Simulation summary

When a neutral Mo-on-Zr antisite in C15 Mo2Zr (24-atom host supercell, Zr-rich regime) is calculated with GGA-PBEsol, the E_f is 1.88 eV.
When a neutral Ge-on-C antisite in Ge2CO2 [I-4m2, tetragonal] ((001) biaxial strain ε = -0.5% (indexed on the ordered crystal's axes), 25 atoms per cell, elemental reference states) is calculated with DFT-LDA (remark: doubtful: it includes the strain energy of another functional's geometry), the E_f is 2.66 eV.